Computed values

Task: estimate the r²SCAN result for CuBiS2 (space group Pnma) (-0.8% uniaxial strain along [001]) (remark: without LO-TO splitting).
Answer: top zone-centre optical mode 321 1/cm

Task: estimate the PBEsol result for SnInCo2Fe8 (space group I4/mmm, #139).
Answer: electronic density of states near the Fermi level (within about 0.4 eV) 0.974 states/eV per atom, spin polarisation in the vicinity of the Fermi level -21.65 %, Voigt–Reuss–Hill shear modulus 75.56 GPa, aggregate Young's modulus Y (VRH) 196.7 GPa, elastic stiffness c11 285.6 GPa and elastic stiffness c12 62.50 GPa

Task: estimate the LAK result for AlRu4Ge3 (space group Im-3m, #229).
Answer: electronic density of states near the Fermi level (within about 0.4 eV) 0.266 states/eV per atom and formation energy referenced to the Pm-3m phases of RuAl and RuGe -32.68 meV atom⁻¹

Task: estimate the HSE06 result for CdPd2La (space group R-3m, #166) (remark: without LO-TO splitting).
Answer: top zone-centre optical mode 167 1/cm

Task: estimate the CHGNet 0.3.0 (machine-learned potential) result for AuK (space group Fm-3m, #225).
Answer: volume 40.2 Å3/atom

Q: What does LDA give for GaAg3La2 (space group Cm, #8)?
A: The electronic density of states near the Fermi level (within about 0.2 eV) is 0.744 states/eV per atom.

Task: estimate the MACE-MPA-0 (machine-learned potential) result for ScLuLa6O2 (space group Fm-3m, #225) ((001) biaxial strain, ε = -0.5%).
Answer: strain energy 0.343 meV atom⁻¹ and average of the two in-plane principal stresses (tension taken as positive) -0.402 GPa

Q: What does r²SCAN give for Bi2Si2O7 (space group C2/m)?
A: The volume is 13.9 Å3/atom.

Task: estimate the PBEsol result for Zr4AsC2S (space group P-6m2, #187) (lattice parameters set to Zr4AsN2S values).
Answer: bulk resistivity at room temperature 27.4 μΩ cm

Task: estimate the MACE-MPA-0 (machine-learned potential) result for SrYNO (space group P4/mmm).
Answer: formation energy from the elements -2.14 eV atom⁻¹

Task: estimate the r²SCAN+SOC result for AgMn2InTe4 (space group I-42m) (+1.5% biaxial strain in the (001) plane).
Answer: total magnetic moment per atom 0.00 μB per atom

Task: estimate the PBEsol result for AgCd2Fe (space group P4/mmm, #123) ((001) biaxial strain, ε = +1%).
Answer: electronic density of states near the Fermi level (within about 0.2 eV) 0.583 states/eV per atom, Fermi-surface average of vF 5.077 10⁵ m/s, spin polarisation in the vicinity of the Fermi level -43.96 %, largest local spin magnetic moment μ_spin 2.638 μB, strain energy 0.228 meV atom⁻¹ and average of the two in-plane principal stresses (tension taken as positive) 0.512 GPa

Q: What does PBEsol give for MoGeC2 (space group P3m1, #156) (remark: without LO-TO splitting)?
A: The top zone-centre optical mode is 710 1/cm.

Task: estimate the PBEsol result for GaSbTeO6 (space group P312, #149).
Answer: volume 14.9 Å3/atom

Q: What does PBEsol give for InGaAlP3 (space group P3m1)?
A: The bulk elastic modulus is 78 GPa.

Task: estimate the PET-MAD-S 1.6 (machine-learned potential) result for In5P3AsSb (space group R3m, #160).
Answer: Voigt–Reuss–Hill shear modulus 26.02 GPa, aggregate Young's modulus Y (VRH) 67.89 GPa, elastic stiffness c11 96.64 GPa, elastic stiffness c12 39.99 GPa, elastic stiffness c13 34.83 GPa and elastic stiffness c33 108.2 GPa